DFT results

Within GGA-PBEsol, the band of the C-H stretch of CH2 bonded to C and N (the higher in wavenumber of 2 such; 2 modes per cell) at the reacting site after the step Si-H* + Hf(NEtMe)4 → Si-Hf(NEtMe)3* + HNEtMe on H-saturated Si0.5Ge0.5(100)-(2×1) with one H per dimerized surface atom (1.2 nm² cell) (remark: one random arrangement of the alloy; the product may have lower forms) is found to have an average length of the stretching bonds of 1.106 angstrom. Within r2SCAN+rVV10, the band of the Si-O stretch of OH bonded to Si (mixed with the motion of the slab's own bonds; the higher in wavenumber of 2 such; 2 modes per cell) at the reacting site after the step O-SiMe3* + SiCl4 → O-SiCl3* + SiMe3Cl (earlier: SiMe3(NMe2) binds at O-H and loses NMe2 as HNMe2) on hydroxylated (101) face of α-cristobalite SiO2 with 4.9 OH nm⁻² present as single silanols (1.6 nm² cell) (remark: the product may have lower forms) is found to have an average length of the stretching bonds of 1.616 angstrom, a Cartesian interatomic force constant along the bond of 28.7 eV/Å² and a contribution of the assigned motion to the band of 65 %. Within r2SCAN+rVV10, the band of the Si-N stretch of NH2 bonded to Si (mixed with the motion of the slab's own bonds; the higher in wavenumber of 2 such; 2 modes per cell) at the reacting site after the step N-H* + SiMe3(NMe2) → N-SiMe3* + HNMe2 on amorphous Si3N4 at surface coverages of 4.3 nm⁻² for NH2 and 4.3 nm⁻² for NH (1.2 nm² cell) (remark: one small patch, and a learned potential made the glass; the product may have lower forms) is found to have an average length of the stretching bonds of 1.719 angstrom, a Cartesian interatomic force constant along the bond of 21.2 eV/Å² and a contribution of the assigned motion to the band of 63 %. The band of the symmetric C-H stretch of CH3 bonded to C (3 modes per cell) at the reacting site before the step O-SiH2(NHtBu)* + H2O → O-SiH2(OH)* + tBuNH2 (earlier: SiH2(NHtBu)2 binds at O-H and loses NHtBu as tBuNH2) on a-InGaZnO4 with 6.9 surface OH sites per nm² (1.2 nm² cell) was studied in rev-vdW-DF2 (remark: one small patch, and a learned potential made the glass), where its average length of the stretching bonds equals 1.104 angstrom. The band of the antisymmetric Ru-O stretch of O bonded to C and three Ru (one mode per cell) at the reacting site after the step MeOH → OMe* + H* (MeOH dissociates at a bond to H) on (2×2)-O/Ru(0001), 0.25 ML in hcp hollow sites (1.0 nm² cell) was studied in r2SCAN+rVV10 (remark: the product may have lower forms), where its average length of the stretching bonds equals 2.135 angstrom, its Cartesian interatomic force constant along the bond equals 5.4 eV/Å² and its contribution of the assigned motion to the band equals 54 %. Within rev-vdW-DF2, the band of the symmetric C-H stretch of CH3 bonded to Ga (2 modes per cell) at the reacting site after the step GaMe3 → GaMe2* + Me* on Ir(111) (clean) (1.0 nm² cell) (remark: the product may have lower forms) is found to have an average length of the stretching bonds of 1.101 angstrom. The band of the antisymmetric Hf-O stretch of O bonded to three Hf and Mo (mixed with the Hf-O stretch of O bonded to Hf and Mo; Mo-O stretch of O bonded to three Hf and Mo; one mode per cell) at the reacting site before the step O-MoO2Cl* + H2O → O-MoO2(OH)* + HCl (earlier: MoO2Cl2 binds at O-H and loses Cl as HCl) on hydroxylated monoclinic HfO2(-111), with 2.3 terminal OH and 2.3 bridging OH per nm² (1.3 nm² cell) was studied in r2SCAN+rVV10, where its average length of the stretching bonds equals 2.172 angstrom and its Cartesian interatomic force constant along the bond equals 3.6 eV/Å². Within GGA-PBEsol, the band of the Ge-Si stretch of SiH2 bonded to Cl and Ge (one mode per cell) at the reacting site after the step SiH2Cl2(g) → SiH2Cl* + Cl* (at two bonded surface atoms (bare Si and bare Ge)) on otherwise hydrogen-terminated Si(110) surface (1.3 nm² cell) (remark: the product may have lower forms) is found to have an average length of the stretching bonds of 2.400 angstrom. Within GGA-PBEsol, the band of the antisymmetric Cu-N stretch of N bonded to two C and two Cu (mixed with the skeletal bend at N bonded to two C and two Cu; one mode per cell) at the reacting site after the step SiMe3(NMe2) → SiMe3* + NMe2* on Cu(110) (clean) (1.1 nm² cell) (remark: the product may have lower forms) is found to have an average length of the stretching bonds of 1.962 angstrom. The band of the O-H stretch of OH bonded to Mo and two Zr (one mode per cell) at the reacting site after the step O-H* + MoO2Cl2 → O-MoO2Cl* + HCl on hydroxylated (001) surface of monoclinic ZrO2 with 7.5 bridging OH groups per nm² (1.1 nm² cell) was studied in GGA-PBEsol (remark: the product may have lower forms), where its average length of the stretching bonds equals 0.976 angstrom. Within GGA-PBEsol, the band of the Al-F stretch of F bonded to Al (the higher in wavenumber of 2 such; one mode per cell) on fluorinated α-Al2O3(1-102), with 8.2 terminal F and 8.2 bridging F per nm² (1.2 nm² cell) is found to have an average length of the stretching bonds of 1.634 angstrom. Within r2SCAN+rVV10, the band of the symmetric Mo-O stretch of O bonded to Mo and Y (one mode per cell) at the reacting site after the step O-H* + MoO2Cl2 → O-MoO2Cl* + HCl on (111)-oriented bixbyite Y2O3 with a hydroxylated surface (bridging OH: 3.1 nm⁻²) (1.9 nm² cell) (remark: the product may have lower forms) is found to have an average length of the stretching bonds of 1.727 angstrom and a Cartesian interatomic force constant along the bond of 41.6 eV/Å².